First-principles data

Within PET-OMat, Co3MnSi4 in R3 (temperature: 1600) is found to have a max(αa, αb, αc) − min(αa, αb, αc) for 300–1600 K (MD, universal ML potential) of 1.8 ppm/°C.